Calculated properties

With optB88-vdW//r2SCAN+rVV10, we obtain for the reaction MoCl5 → MoCl4* + Cl* on aminated m-HfO2(001) slab carrying bridge-bonded NH2 (3.8 nm⁻²) and bridge-bonded OH (3.8 nm⁻²) (surface cell area 1.06 nm²) (remark: r2SCAN+rVV10 missed its lab check on barriers; a higher saddle may lie on the way; an unconfirmed saddle; the adsorbed molecule has a nearly broken bond; the saddle may be that of another motion; the slab has a lower form) an activation barrier (from the adsorbed state) of 0.10 eV.

With rev-vdW-DF2//r2SCAN+rVV10, we obtain for the reaction C2H5O* + H2 → EtOH + H* at a full inhibitor layer of ethanol (bound by EtOH + OH* → C2H5O* + H2O; 5.7 per nm²) on wurtzite CoO(0001) with 5.7 bridging OH per nm² (a model of native cobalt oxide) (surface cell area 1.40 nm²) (remark: r2SCAN+rVV10 missed its lab check on layers' densities and losses; includes a rearrangement of the surface; the reference surface relaxed to a lower form; this method nearly closes the oxide's gap) an activation barrier (from the adsorbed state) of 0.56 eV.

Calculations on the reaction Ru(tmm)(CO)3 → Ru(tmm)(CO)2* + CO (Ru(tmm)(CO)3 = tricarbonyl(trimethylenemethane)ruthenium) on α-cristobalite SiO2(101) slab terminated by single silanols at a coverage of 4.9 nm⁻² (surface cell area 1.63 nm²) with ωB97M-V//r2SCAN+rVV10 (remark: r2SCAN+rVV10 missed its lab check on barriers; a lower path may exist) yield an activation barrier (from the adsorbed state) of 1.62 eV and a transition-state energy (relative to the separated reactants) of 1.02 eV.

With optB88-vdW//r2SCAN+rVV10, we obtain for the reaction O-H* + Mo(NtBu)2(NMe2)2 → O-Mo(NtBu)2(NMe2)* + HNMe2 (Mo(NtBu)2(NMe2)2 = bis(tert-butylimido)bis(dimethylamido)molybdenum) on amorphous RuO2 film on Ru(0001) bearing 3.8 OH/nm² (model of the native oxide on Ru) (surface cell area 1.57 nm²) (remark: r2SCAN+rVV10 missed its lab check on barriers; a lower path may exist; includes a change of the surface's moments; its electronic state is in doubt; one patch of a glass that a learned potential made) an activation barrier (from the adsorbed state) of 0.74 eV.

With RPBE//r2SCAN+rVV10, we obtain for the reaction N-H* + Hf(NEtMe)4 → N-Hf(NEtMe)3* + HNEtMe (Hf(NEtMe)4 = tetrakis(ethylmethylamido)hafnium) on TiN(111) with NH adsorbed at full coverage in the would-be N positions of the next layer (surface cell area 1.47 nm²) (remark: r2SCAN+rVV10 missed its lab check on barriers; from a constrained structure, not a true saddle) an activation barrier (from the adsorbed state) of 2.15 eV and a transition-state energy (relative to the separated reactants) of 2.97 eV.

With r2SCAN+rVV10, we obtain for the reaction Mo(PhEt)(PhEt·H)* + H2 → MoH(PhEt)* + PhEt·H2 on amorphous Al2O3 with 7.2 OH per nm², carrying the product of O-H* + Mo(PhEt)2 → O-Mo(PhEt)(PhEt·H)* (2.22 nm² cell) (remark: not checked against measurements; a lower path may exist; a spin crossing wasn't calculated; a structure isn't fully relaxed; an unconfirmed saddle; its electronic state is in doubt; one patch of a glass that a learned potential made; the saddle may be that of another motion; the slab has a lower form) an activation barrier (from the adsorbed state) of 1.23 eV and a transition-state energy (relative to the separated reactants) of 1.18 eV.

With ωB97M-V//r2SCAN+rVV10, we obtain for the reaction Ru(C5H5)(CO)2* + H2 → RuH(CO)2* + CpH on a-TiO2 (4.1 OH nm⁻²) holding the O-Ru(C5H5)(CO)2* left by the reaction of dicarbonyl(cyclopentadienyl)ethylruthenium with O-H*, which releases C2H6 (surface cell area 1.46 nm²) (remark: not checked against measurements; one patch of a glass that a learned potential made) an activation barrier (from the adsorbed state) of 2.86 eV, a transition-state energy (relative to the separated reactants) of 2.75 eV, a reaction energy (from the separated reactants to the adsorbed products) of 0.62 eV, a reaction energy (from the separated reactants to the separated products) of 2.60 eV and a desorption energy of the gaseous product of 1.99 eV.

With HSE06-D3(BJ)//r2SCAN+rVV10, we obtain for the reaction Si(NCO)4 → SiC4N4O4* (in which the surface's Si-N bond parts) on non-crystalline Si3N4 with 4.3 surface NH2 and 4.3 surface NH per square nanometer (surface cell area 1.16 nm²) (remark: r2SCAN+rVV10 missed its lab check on barriers; its edge-sharing tetrahedra may be unusually reactive; one patch of a glass that a learned potential made; the adsorbed and transition states count from slightly different forms of the surface; the reference surface relaxed to a lower form; the slab has a lower form; the surface rearranged as it relaxed) an activation barrier (from the adsorbed state) of 0.74 eV.

With r2SCAN+rVV10, we obtain for the reaction TiBr4 → TiBr4* (between the inhibitors) at a full inhibitor layer of butanethiol (bound by BuSH → C4H9S* + ½ H2; 5.7 per nm²), less one molecule per cell, on clean (0001) surface of ruthenium (surface cell area 1.57 nm²) (remark: not checked against measurements; the adsorbed precursor is ionized, so this holds only at about one per cell; the inhibitors move aside, over an unknown barrier; the top may be a constrained point on the way into the layer) an activation barrier (from the adsorbed state) of 1.17 eV.

Calculations on the reaction Ru(EtCp)2 → Ru(EtCp)* + EtCp* (Ru(EtCp)2 = bis(ethylcyclopentadienyl)ruthenium) on W(110) surface covered by half a monolayer of oxygen on triply coordinated sites in a (2×1) pattern (surface cell area 1.13 nm²) with RPBE//r2SCAN+rVV10 (remark: r2SCAN+rVV10 missed its lab check on barriers; the saddle covers only part of the step) yield an activation barrier (from the adsorbed state) of 2.47 eV and a transition-state energy (relative to the separated reactants) of 2.96 eV.

Calculations on the reaction MoH2(C5H5)* + H2 → MoH3* + CpH on Si(100)-(2×1), with one H on each dimer atom, carrying the product of Si-H* + MoCp2H2 → Si-MoH2(C5H5)* + CpH (surface cell area 1.18 nm²) with ωB97M-V//r2SCAN+rVV10 (remark: not checked against measurements; a barrierless path may exist; a higher saddle may lie on the way; the precursor's own reaction is doubtful; the saddle covers only part of the step) yield an activation barrier (from the adsorbed state) of 1.64 eV and a transition-state energy (relative to the separated reactants) of 1.59 eV.

Calculations on the reaction CCTBA → C12H9Co2O6* + H* (by C-H scission; CCTBA = dicobalt hexacarbonyl tert-butylacetylene) on clean (0001) surface of cobalt (surface cell area 1.47 nm²) with rev-vdW-DF2//r2SCAN+rVV10 (remark: r2SCAN+rVV10 missed its lab check on barriers) yield an activation barrier (from the adsorbed state) of 0.23 eV and a transition-state energy (relative to the separated reactants) of -4.14 eV.

With HSE06-D3(BJ)//r2SCAN+rVV10, we obtain for the reaction Ge-H* + MoCl5 → Ge-Cl* + MoHCl4 on H-terminated Si0.5Ge0.5(100)-(2×1) (one H per dimer atom) (surface cell area 1.22 nm²) (remark: r2SCAN+rVV10 missed its lab check on barriers; one random arrangement of the alloy) an activation barrier (from the adsorbed state) of 0.62 eV and a transition-state energy (relative to the separated reactants) of -0.46 eV.

Calculations on the reaction O-[C4H12NSi]* + Ru(EtCp)2 → O-Ru(EtCp)* + [C4H12NSi]EtCp (Ru(EtCp)2 = bis(ethylcyclopentadienyl)ruthenium) at a full inhibitor layer of bis(dimethylamino)dimethylsilane (bound by SiMe2(NMe2)2 + H* → SiC4H12N* + C2H7N; 2.0 per nm²), less one molecule per cell, on Mo native oxide, modeled as a-MoO3 with 4.1 OH/nm² (surface cell area 1.46 nm²) with rev-vdW-DF2//r2SCAN+rVV10 (remark: not checked against measurements; from a constrained structure, not a true saddle; its electronic state is in doubt; one patch of a glass that a learned potential made; the adsorbed precursor is ionized, so this holds only at about one per cell) yield an activation barrier (from the adsorbed state) of 3.36 eV.